DFT results

| formula | symmetry | system | method | result |
|---|---|---|---|---|
| AgPd2AuO4 (silver palladium gold oxide) | #10 | S_O defect (3-fold site), on 1 of 12 sublattice sites | HSE06 | theoretical widest gap in the density of states around E_F 0.799 eV; theoretical HOMO-LUMO energy gap ΔE_HL 0.799 eV |
| Nb2Pt3 intermetallic | #12 | Fe_Pt defect (next to 8 Nb and 4 Pt), on 1 of 21 sublattice sites | r2SCAN+rVV10 | DOS within ~0.4 eV of E_F 0.636 states/eV per atom |
| CaMg4Ir | Pmma | neutral Ca-on-Ir antisite, 24-atom cell, from the pure elements | PET-OMat-S (machine-learned potential) | energy of formation 2.93 eV |
| CaZnGe2N4 | I-4 | - | r2SCAN | ΔE_f -0.47 eV per atom |
| CaLaRh4In2 intermetallic | #187 | (11-20) slab, d_slab = 11.3 Å | HSE06 | theoretical band gap 0.00 eV |
| RbLiPbCl6 | P312 | neutral Kr interstitial, 27-atom cell | r2SCAN | maximum atomic displacement in the host lattice 0.477 Å |
| AgHg2GaTe4 (silver mercury gallium telluride) | #121 | Cu_Hg defect, on 1 of 8 sublattice sites | HSE06 | theoretical widest gap in the density of states around E_F 0.642 eV |
| AgNCO | #11 | - | DD-r2SCANH | theoretical widest gap in the density of states around E_F 3.897 eV; theoretical HOMO-LUMO energy gap ΔE_HL 3.897 eV |